Simulation summary

Crystal	Symmetry	Theory	Remark	Result
terbium tin telluride TbSnTe	P4/nmm	DFT-r2SCAN	4f levels left out	theoretical electronic band gap 0.00 eV
vanadium boride V2B	I4/m	DFT-r2SCAN	-	magnetic moment 0.00 μ_B/atom